formula & functional & remark & result \\
\hline
one Hf atom on a free-standing pristine PtSe$_2$ monolayer with the octahedral 1T structure & rev-vdW-DF2 on r2SCAN+rVV10 geometries & not checked against measurements; may not be converged & cross-layer diffusion barrier starting at the landing site 1.35 eV \\
one Ni atom on suspended single-layer 1H-MoSe$_2$ containing one Mo vacancy & HSE06+rVV10 on r2SCAN+rVV10 geometries & not checked against measurements; leaving the opening costs more & cross-layer diffusion barrier starting at the landing site 0.16 eV \\
one K atom on a free-standing pristine SnS$_2$ monolayer with the octahedral 1T structure & r2SCAN+rVV10 & not checked against measurements; may not be converged & cross-layer diffusion barrier starting at the landing site 5.22 eV \\
one Sn atom on free-standing monolayer h-BN with a four-atom hole (one N and its three neighbours) whose 6 rim atoms are replaced by O & r2SCAN+rVV10 & not checked against measurements; assumes that the spin changes freely & cross-layer diffusion barrier starting at the landing site 1.26 eV \\
isolated Cu atom on free-standing monolayer octahedral (1T) PtSe$_2$ with one Pt site vacant & HSE06+rVV10 on r2SCAN+rVV10 geometries & not checked against measurements; may not be converged; a trap on the path costs more to leave; from below, a trap on the path costs more to leave; leaving the opening costs more & penetration barrier from below, relative to the landing site 1.13 eV \\
one Co atom on free-standing monolayer 1T-PtSe2 with one Se vacancy in the upper face & HSE06+rVV10 on r2SCAN+rVV10 geometries & not checked against measurements; from below, a trap on the path costs more to leave; assumes that the spin changes freely & crossing barrier from the upper face to the lower face, with the landed adatom as initial state 1.90 eV; penetration barrier from below, relative to the landing site 0.94 eV \\
single Cs atom on free-standing graphene with a six-atom vacancy (one ring removed) whose 6 edge atoms are substituted by N & rev-vdW-DF2 on r2SCAN+rVV10 geometries & not checked against measurements; leaving the opening costs more & cross-layer diffusion barrier starting at the landing site 0.59 eV \\
one Fe atom on free-standing pristine monolayer 1H-NbS2 & r2SCAN+rVV10 on rev-vdW-DF2 geometries & not checked against measurements; assumes that the spin changes freely; noisy, as this method makes the sheet falsely magnetic & cross-layer diffusion barrier starting at the landing site 2.98 eV \\
Ca on free-standing divacancy graphene & rev-vdW-DF2 on r2SCAN+rVV10 geometries & not checked against measurements & cross-layer diffusion barrier starting at the landing site 3.25 eV \\
Rh on free-standing 1L h-BN with a V_B under +2% biaxial strain (tensile) & rev-vdW-DF2 on r2SCAN+rVV10 geometries & not checked against measurements; leaving the opening costs more & cross-layer diffusion barrier starting at the landing site 2.04 eV \\
single Rh adatom on a free-standing pristine 1H-MoSe$_2$ monolayer & RPBE on r2SCAN+rVV10 geometries & not checked against measurements & cross-layer diffusion barrier starting at the landing site 2.31 eV \\
single Ag atom on freestanding InSe monolayer with one Se vacancy in the top Se layer & HSE06+rVV10 on r2SCAN+rVV10 geometries & not checked against measurements & crossing barrier from the upper face to the lower face, with the landed adatom as initial state 1.35 eV; penetration barrier from below, relative to the landing site 0.75 eV \\